First-principles data

4H-SiC (P63mc), interstitial W, 4H polytype, charge +3, spin 1/2, about Cs symmetry, nucleus: C with 4 Si at 1.83 to 1.90 Å, 3.94 Å from the atom with the most spin, mean of 2 alike | PBEsol on HSE06 geometries | ¹³C isotropic hyperfine parameter a_iso 15.2 MHz | ¹³C anisotropic hyperfine parameter b (A∥ = a + 2b) 1.82 MHz | net spin within the atom's Voronoi cell 0.017 electrons
diamond (C), Ti on a lattice site (Ti(C)), charge -1, spin 1/2, about D2d symmetry, nucleus: C with 4 C at 1.54 to 1.56 Å, 2.96 Å from the atom with the most spin, mean of 4 alike | HSE06 hybrid DFT | ¹³C isotropic hyperfine parameter a_iso -1.47 MHz | ¹³C anisotropic hyperfine parameter b (A∥ = a + 2b) 0.60 MHz | net spin within the atom's Voronoi cell 0.000 electrons | net p-electron spin within the atom's projector augmented-wave sphere -0.001 electrons